Simulation summary

[DFT-r2SCAN] CNNbTi (Cm), -0.75% biaxial strain parallel to (001): distance from titanium to the furthest atom in its first coordination sphere = 2.192 Å, strain perpendicular to the (001) plane = 0.503 %
[PET-OMat-S (machine-learned potential)] ordered AlP0.25As0.75 (P-43m): empirically estimated Vickers hardness = 6.235 GPa, aggregate compressional wave velocity V_P = 6.169 km/s, shear sound speed (polycrystalline) = 3.535 km/s, θ_D from elastic constants = 412.0 K